{"compound": "HfVCr2N2", "space_group": "Amm2", "method": "PBEsol", "ρ [g/cm³]": 9.064, "mean nearest-neighbour (NN) spacing [Å]": 1.966, "length of lattice vector a [Å]": 2.889, "b [Å]": 6.386, "lattice parameter c [Å]": 7.178, "average Cr-site bond length (3 nearest neighbors) [Å]": 1.931}
{"compound": "Be2Pb5S5Se2", "space_group": "Cm", "method": "r²SCAN", "ρ [g/cm³]": 6.100, "mean nearest-neighbour (NN) spacing [Å]": 2.483, "length of lattice vector a [Å]": 18.34, "b [Å]": 3.892, "lattice parameter c [Å]": 11.00, "lattice parameter β (conventional cell) [degrees]": 107.8}
{"compound": "trigonal ordered Hf0.25Zr0.75P", "space_group": "P-3m1, trigonal", "system": "P-3m1-type order, 20% pairs of dissimilar atoms", "method": "r²SCAN", "ρ [g/cm³]": 6.465, "mean nearest-neighbour (NN) spacing [Å]": 2.609, "length of lattice vector a [Å]": 3.697, "lattice parameter c [Å]": 25.01}
{"compound": "orthorhombic AgSn", "space_group": "Cmmm, orthorhombic", "method": "r²SCAN", "ρ [g/cm³]": 7.857, "mean nearest-neighbour (NN) spacing [Å]": 2.927, "length of lattice vector a [Å]": 5.801, "b [Å]": 10.05, "lattice parameter c [Å]": 4.929, "average Sn-site bond length (6 nearest neighbors) [Å]": 2.953}
{"compound": "cubic LiNbIrTl", "space_group": "F-43m, cubic", "method": "PBEsol", "ρ [g/cm³]": 12.94, "mean nearest-neighbour (NN) spacing [Å]": 2.745, "length of lattice vector a [Å]": 6.340, "average Tl-site bond length (8 nearest neighbors) [Å]": 2.745}
{"compound": "KSmSe2", "space_group": "R-3m", "method": "PBEsol", "ρ [g/cm³]": 4.871, "mean nearest-neighbour (NN) spacing [Å]": 3.010, "length of lattice vector a [Å]": 4.273, "lattice parameter c [Å]": 22.47, "average Se-site bond length (6 nearest neighbors) [Å]": 3.108}
{"compound": "tetragonal BeRuSi", "space_group": "I4mm, tetragonal", "method": "r²SCAN", "ρ [g/cm³]": 6.867, "mean nearest-neighbour (NN) spacing [Å]": 2.440, "length of lattice vector a [Å]": 2.961, "lattice parameter c [Å]": 7.621, "average Ru-site bond length (10 nearest neighbors) [Å]": 2.468}
{"compound": "monoclinic MoPd3Ni", "space_group": "C2/c, monoclinic", "method": "r²SCAN", "ρ [g/cm³]": 11.19, "mean nearest-neighbour (NN) spacing [Å]": 2.652, "length of lattice vector a [Å]": 4.709, "b [Å]": 13.54, "lattice parameter c [Å]": 4.712, "lattice parameter β (conventional cell) [degrees]": 110.5}
{"compound": "triclinic AgSb2Br12", "space_group": "P-1, triclinic", "method": "r²SCAN+D3(BJ)", "remark": "doubtful: two programs disagree under rVV10", "ρ [g/cm³]": 4.730}
{"compound": "orthorhombic Ir2Ni", "space_group": "Cmcm, orthorhombic", "method": "PBEsol", "ρ [g/cm³]": 18.95, "mean nearest-neighbour (NN) spacing [Å]": 2.619, "length of lattice vector a [Å]": 3.692, "b [Å]": 11.30, "lattice parameter c [Å]": 3.723}
{"compound": "Ir2Si", "space_group": "P-62m", "experiment": "Ir2Si (Pnma): density = 17.066 g/cm³ (X-ray)", "method": "r²SCAN", "ρ [g/cm³]": 16.34, "mean nearest-neighbour (NN) spacing [Å]": 2.360, "length of lattice vector a [Å]": 6.190, "lattice parameter c [Å]": 3.791, "average distance from the Ir site to its first coordination shell [Å]": 2.663}
{"compound": "cubic VPb", "space_group": "P2_13, cubic", "method": "r²SCAN", "ρ [g/cm³]": 11.16, "mean nearest-neighbour (NN) spacing [Å]": 2.720, "length of lattice vector a [Å]": 5.356, "average Pb-site bond length (13 nearest neighbors) [Å]": 3.076}
{"compound": "CoMnF6", "space_group": "R-3", "method": "r²SCAN", "ρ [g/cm³]": 4.144, "mean nearest-neighbour (NN) spacing [Å]": 1.851, "length of lattice vector a [Å]": 4.886, "lattice parameter c [Å]": 13.24, "average Mn-site bond length (6 nearest neighbors) [Å]": 1.832}
{"compound": "tetragonal Hf2TaTiCr8", "space_group": "P-4m2, tetragonal", "method": "r²SCAN", "ρ [g/cm³]": 9.881, "mean nearest-neighbour (NN) spacing [Å]": 2.595, "length of lattice vector a [Å]": 4.917, "lattice parameter c [Å]": 6.964, "average Ti-site bond length (16 nearest neighbors) [Å]": 2.913}
{"compound": "monoclinic Au8Zn2Ga", "space_group": "C2/m, monoclinic", "method": "r²SCAN", "ρ [g/cm³]": 15.81, "mean nearest-neighbour (NN) spacing [Å]": 2.659, "lattice parameter β (conventional cell) [degrees]": 104.9, "average Ga-site bond length (12 nearest neighbors) [Å]": 2.948}
{"compound": "cubic NiNb", "space_group": "Pm-3m, cubic", "method": "PBEsol", "ρ [g/cm³]": 8.952, "mean nearest-neighbour (NN) spacing [Å]": 2.634, "length of lattice vector a [Å]": 3.041, "average Nb-site bond length (8 nearest neighbors) [Å]": 2.634}
{"compound": "trigonal Co5RhPt2", "space_group": "P3m1, trigonal", "method": "r²SCAN", "ρ [g/cm³]": 12.93, "mean nearest-neighbour (NN) spacing [Å]": 2.503, "length of lattice vector a [Å]": 2.641, "lattice parameter c [Å]": 16.75, "average Co-site bond length (12 nearest neighbors) [Å]": 2.574}
{"compound": "monoclinic Mg3InHf4Co6", "space_group": "Pm, monoclinic", "method": "r²SCAN", "ρ [g/cm³]": 9.272, "mean nearest-neighbour (NN) spacing [Å]": 2.602, "length of lattice vector a [Å]": 7.344, "b [Å]": 4.335, "lattice parameter c [Å]": 7.511, "lattice parameter β (conventional cell) [degrees]": 109.9}
{"compound": "rhombohedral Hf5C4O", "space_group": "R-3m, rhombohedral", "method": "r²SCAN", "ρ [g/cm³]": 12.79, "mean nearest-neighbour (NN) spacing [Å]": 2.271, "length of lattice vector a [Å]": 3.282, "lattice parameter c [Å]": 39.93, "average Hf-site bond length (6 nearest neighbors) [Å]": 2.317}
{"compound": "monoclinic P2TeO8", "space_group": "C2/m, monoclinic", "method": "HSE06+D3", "ρ [g/cm³]": 3.175, "mean nearest-neighbour (NN) spacing [Å]": 1.562, "length of lattice vector a [Å]": 7.657, "b [Å]": 9.219, "lattice parameter c [Å]": 5.033, "lattice parameter β (conventional cell) [degrees]": 110.8}
{"compound": "orthorhombic Sc5Bi4S", "space_group": "Immm, orthorhombic", "method": "r²SCAN", "ρ [g/cm³]": 7.173, "mean nearest-neighbour (NN) spacing [Å]": 2.882, "length of lattice vector a [Å]": 4.101, "b [Å]": 5.911, "lattice parameter c [Å]": 20.88, "average S-site bond length (6 nearest neighbors) [Å]": 2.801}
{"compound": "Au2InAsSe4", "space_group": "I-4", "method": "HSE06", "ρ [g/cm³]": 6.778, "mean nearest-neighbour (NN) spacing [Å]": 2.611, "length of lattice vector a [Å]": 6.069, "lattice parameter c [Å]": 11.97, "average In-site bond length (4 nearest neighbors) [Å]": 2.620}
{"compound": "orthorhombic Ni4InSn2Sb", "space_group": "Pmm2, orthorhombic", "method": "r²SCAN", "ρ [g/cm³]": 9.064, "mean nearest-neighbour (NN) spacing [Å]": 2.578, "length of lattice vector a [Å]": 3.415, "b [Å]": 3.982, "lattice parameter c [Å]": 9.550, "average Ni-site bond length (9 nearest neighbors) [Å]": 2.653}
{"compound": "monoclinic MoPdTe4", "space_group": "P2_1/c, monoclinic", "method": "r²SCAN", "ρ [g/cm³]": 8.068, "mean nearest-neighbour (NN) spacing [Å]": 2.703, "length of lattice vector a [Å]": 6.600, "b [Å]": 6.662, "lattice parameter c [Å]": 6.673, "lattice parameter β (conventional cell) [degrees]": 90.35}